According to LAK on r²SCAN geometries, a Ga atom (with a share of the trapped electrons; neighbours O at 1.89, 1.98, 2.03 and 2.04 Å; nearest metal Ga at 2.45 Å; 1.5 Å from the defect) at an O vacancy (charge 0; the missing O was bonded to 3 Ga; nearest metals Ga at 1.4 Å, Ga at 1.5 Å, Ga at 2.3 Å, Ga at 3.2 Å and Ga at 3.6 Å) in Ga$_{2}$O$_{3}$ (amorphous) (remark: such values missed their lab check; a learned potential made the glass) has a C_Q(⁷¹Ga) of -24.9 MHz and an electric field gradient asymmetry parameter of 0.73.

At the ωB97M-V//ωB97X-D3(BJ) level, gaseous C6H5F (name: fluorobenzene) shows an energy of the relaxed cation relative to the cation at the neutral geometry of -0.23 eV.

According to PBEsol ΔSCF on r²SCAN+rVV10 geometries, a surface Al atom (bonded to 6 Ru and 3 Al, and to C and Mo of the adsorbate; 0.1 Å below the adsorbate-free surface's top heavy atom) beside reacted Mo(CO)6 (split into C5MoO5 (on Al and Ru) and CO (on Al and Ru)) on clean RuAl(110) surface (coverage = 1.00/nm2) (remark: its lab check passed, but had no case like this; its calibration, in a metal, may not carry over; other products may be lower) has an Al 2p3/2 binding energy (referenced to the Fermi level, calibrated to one measured line) of 72.34 eV.

According to r²SCAN + transition-state theory with r²SCAN vibrations, lutetium monosilicide [Cmcm] (no deviation from stoichiometry) (remark: this method missed its lab check on diffusion in compounds; a lower path may exist) has an E$_{a}$(D$_{f}$.u., ∥ a, 300 °C) for net transport of whole formula units, non-tracer of 4.88 eV, a base-10 logarithm of the formula-unit diffusion coefficient for net, non-tracer transport parallel to a, in cm²/s, at 100 °C of -65.3, a base-10 logarithm of the formula-unit diffusion coefficient for net, non-tracer transport parallel to a, in cm²/s, at 300 °C of -42.3, a base-10 logarithm of the formula-unit diffusion coefficient for net, non-tracer transport parallel to a, in cm²/s, at 400 °C of -35.9, a frequency factor D$_{0}$ for net diffusion of complete formula units along [100], not tracer diffusion of 4 cm²/s and an activation volume for net-transport (non-tracer) diffusion of whole formula units along the a axis of 0.32 atomic volumes.

At the r2SCAN meta-GGA level, an O atom (bonded to 2 In, 1 Ga and 1 Zn; 3.31 Å from the defect) at an O vacancy holding two H (charge 0; as two H on metals; the missing O was bonded to 1 In, 1 Ga and 1 Zn; nearest metals Ga at 1.8 Å, Zn at 2.2 Å, In at 2.3 Å, Zn at 2.8 Å and Ga at 3.6 Å) in InGaZnO$_{4}$ (amorphous) (remark: not checked against measurements; a learned potential made the glass; includes a lasting rearrangement of the glass; with the core hole its sign may differ) shows an initial-state oxygen 1s core-electron binding energy minus its mean value in the film without defects of 0.17 eV and an initial-state O 1s core-level binding energy shift relative to the same atom in the defect-free structure of -0.08 eV.

At the PBE0-D3(BJ)//ωB97X-D3(BJ) level, the gas-phase dissociative ionization e⁻ + TiCl2(NEt2) → TiCl2 + NEt2⁺ (rearranged) + 2 e⁻ (remark: not checked against measurements) shows a thermochemical reaction threshold ΔE(0 K) of 8.52 eV.

At the ωB97M-V//ωB97X-D3(BJ) level, the electron-attachment-induced fragmentation of vapor-phase CFI into CI⁻ and neutral F (remark: not checked against measurements) shows a thermochemical reaction threshold ΔE(0 K) of 3.28 eV.

At the PBEsol on r²SCAN geometries level, He on an interstitial site at the growth-type I1 stacking fault on (0001) in indium(III) nitride [P6$_{3}$mc] (q = 0) (remark: not checked against measurements) shows a segregation energy at the lowest-energy site in the fault (negative = bound) of 0.332 eV and a segregation energy at the lowest-energy site near the fault (negative = bound) of -0.001 eV.

At the DFT (PBEsol) level, wurtzite Al0.75Sc0.25N with Ca on 2.08% of the cation sites and Si on 2.08% of the cation sites (stress-free, one quasi-random Al34Sc12SiCaN48 cell, single domain) (remark: not checked against measurements) shows a piezoelectric constant e$_{33}$ of 2.26 C/m2, a piezoelectric constant e$_{31}$ of -0.71 C/m2, a piezoelectric constant e$_{15}$ of -0.31 C/m2 and a piezoelectric stress constant e$_{31}$,f of a clamped thin film of -1.96 C/m2.

According to HSE06 + one-dimensional multiphonon theory, the point defect P$_\text{O}$ in magnesia [Fm$\bar{3}$m] (overall spin moment 0 μB when the defect charge is +3, 1 μB when it is +2) (remark: it has rearranged away from the named sites; a lower electronic state was found; one charge is never the lowest (negative U); the carrier changes its orbital on the way; one vibration describes it poorly; from an extrapolated curve; other routes probably dominate; such values missed their lab check badly, and real capture can be far faster) has a direct non-radiative multiphonon capture cross-section for electrons at 300 K, defect initially in charge state +3 of 2.4e-16 cm², a direct non-radiative multiphonon capture cross-section for electrons at 150 K, defect initially in charge state +3 of 2.7e-16 cm², a direct non-radiative multiphonon capture cross-section for electrons at 450 K, defect initially in charge state +3 of 3.3e-16 cm², a direct multiphonon rate coefficient for electron capture at T = 300 K into the defect with initial charge q = +3 of 4.7e-09 cm³/s and an apparent activation energy for thermally activated electron capture, from σ$_{n}$(T) near 300 K, capture at charge +3 of 0.01 eV.

According to r2SCAN meta-GGA, an intact Si–O bond close to the interface between amorphous SiO$_{2}$ and the amorphous InGaZnO$_{4}$ beneath it (model 2) (2.1 Å into the amorphous SiO2 from interface 1, total charge 0, reaction: Si-O + a free H atom → Si• + H-O) (remark: one path at one site in one model; an end point may not be fully relaxed; the path dips below its end; not checked against measurements) has an energy of the final state relative to the neutral site alone and a free H atom of 0.36 eV.

According to LAK, CaZn2 [P63/mmc] (r2SCAN structure) has a ρλ along the a axis at constant λ of 15.7 ×10⁻¹⁶ Ω m², a ρ₀λ product along c (constant mean free path approximation) of 14.2 ×10⁻¹⁶ Ω m² and a ρ·λ (constant-MFP model, with ρ taken as 3/Tr σ) of 15.1 ×10⁻¹⁶ Ω m².